Computed values

## Bi2AlHf6 [#189]
r2SCAN results
wavelength of the dip in reflectivity: 450 nm
reflectance at the dip: 39 %

## Bi3Rh2 [#167]
r2SCAN results
wavelength of the dip in reflectivity: 490 nm
reflectance at the dip: 52 %

## InCa4GeN2 [#38]
r2SCAN results
wavelength of the dip in reflectivity: 480 nm
reflectance at the dip: 36 %

## Al8Sc3Ca [#156]
r2SCAN results
wavelength of the dip in reflectivity: 440 nm
reflectance at the dip: 54 %

## Sn3Ir2Zr3 [#189]
r2SCAN results
wavelength of the dip in reflectivity: 430 nm
reflectance at the dip: 51 %

## Au3IrSr2Ge4 [#115]
r2SCAN results
wavelength of the dip in reflectivity: 410 nm
reflectance at the dip: 37 %

## InZnZr4 [#12]
r2SCAN results
wavelength of the dip in reflectivity: 560 nm
reflectance at the dip: 49 %

## Au2Cu2Si [#42]
r2SCAN results
wavelength of the dip in reflectivity: 440 nm
reflectance at the dip: 55 %

## In4AgPdSr2 [#38]
r2SCAN results
wavelength of the dip in reflectivity: 670 nm
reflectance at the dip: 53 %

## Au4CuMg2Y [#166]
r2SCAN results
wavelength of the dip in reflectivity: 420 nm
reflectance at the dip: 53 %

## Rh4Hf3 [#148]
r2SCAN results
wavelength of the dip in reflectivity: 440 nm
reflectance at the dip: 44 %

## CuHfAs2 [#129]
r2SCAN results
wavelength of the dip in reflectivity: 410 nm
reflectance at the dip: 44 %

## W3RuIr2 [P4/mmm]
r2SCAN results
wavelength of the dip in reflectivity: 610 nm
reflectance at the dip: 56 %

## GaY2La [#123]
r2SCAN results
wavelength of the dip in reflectivity: 570 nm
reflectance at the dip: 53 %

## CuBa [#166]
r2SCAN+rVV10 results
wavelength of the dip in reflectivity: 440 nm
reflectance at the dip: 36 %

## SnRhFeHf [#216]
r2SCAN results
wavelength of the dip in reflectivity: 600 nm
reflectance at the dip: 38 %

## GaPtRhZr [#119]
r2SCAN results
wavelength of the dip in reflectivity: 420 nm
reflectance at the dip: 50 %

## La2W2N5 [P4/mmm]
r2SCAN results
wavelength of the dip in reflectivity: 390 nm
reflectance at the dip: 31 %

## Sc2Ca2Ge2O [#139]
r2SCAN results
wavelength of the dip in reflectivity: 520 nm
reflectance at the dip: 35 %

## CuCoTi2 [#225]
r2SCAN results
wavelength of the dip in reflectivity: 570 nm
reflectance at the dip: 43 %

## SnRh2La2 [#71]
r2SCAN results
wavelength of the dip in reflectivity: 470 nm
reflectance at the dip: 47 %

## La4Ag3Sn [I4/mmm]
r2SCAN results
wavelength of the dip in reflectivity: 490 nm
reflectance at the dip: 43 %

## W4SrO12 [#229]
r2SCAN+U results
wavelength of the dip in reflectivity: 570 nm
reflectance at the dip: 0.0 %

## PtPd2Ca4 [#166]
r2SCAN results
wavelength of the dip in reflectivity: 720 nm
reflectance at the dip: 55 %